Simulation summary

DFT (r2SCAN) predicts that interstitial He in Y2Ru2O7 (space group Fd-3m) has a He–host binding energy for a single guest atom of -1.23 eV, a V(host + one He atom) − V(host) of 2.6 Å³ and a Δμ_tot of the cell upon incorporation of a single He atom of 0.00 Bohr magnetons.
DFT (r2SCAN) predicts that interstitial helium in Zr3O (space group R-3c) has a He–host binding energy for a single guest atom of -2.46 eV, a V(host + one He atom) − V(host) of 5.6 Å³ and a Δμ_tot of the cell upon incorporation of a single He atom of 0.00 Bohr magnetons.
DFT (r2SCAN) predicts that interstitial helium in NbPd4Pt4 (space group I4/mmm) has a He–host binding energy for a single guest atom of -3.79 eV, a V(host + one He atom) − V(host) of 10.0 Å³ and a Δμ_tot of the cell upon incorporation of a single He atom of 0.00 Bohr magnetons.
DFT (r2SCAN) gives interstitial helium in ZrNiSi (space group Pnma) a He–host binding energy for a single guest atom of -3.17 eV, a V(host + one He atom) − V(host) of 5.5 Å³ and a Δμ_tot of the cell upon incorporation of a single He atom of 0.00 Bohr magnetons.
DFT (r2SCAN) gives interstitial He in Ca2ZnGa3 (space group Cm) a He–host binding energy for a single guest atom of -1.21 eV, a V(host + one He atom) − V(host) of 7.0 Å³ and a Δμ_tot of the cell upon incorporation of a single He atom of 0.00 Bohr magnetons.
DFT (r2SCAN) gives interstitial He in W11Mo5 (space group Pm) a He–host binding energy for a single guest atom of -6.08 eV, a V(host + one He atom) − V(host) of 5.7 Å³ and a Δμ_tot of the cell upon incorporation of a single He atom of 0.00 Bohr magnetons.
DFT (r2SCAN) predicts that interstitial helium in ordered TiGe0.25Si0.75 (space group P21/m) has a He–host binding energy for a single guest atom of -3.79 eV, a V(host + one He atom) − V(host) of 7.3 Å³ and a Δμ_tot of the cell upon incorporation of a single He atom of 0.00 Bohr magnetons.
DFT (r2SCAN) predicts that interstitial helium in Sr4Pd5Zn3 (space group P-6m2) has a He–host binding energy for a single guest atom of -1.16 eV, a V(host + one He atom) − V(host) of 5.7 Å³ and a Δμ_tot of the cell upon incorporation of a single He atom of 0.00 Bohr magnetons.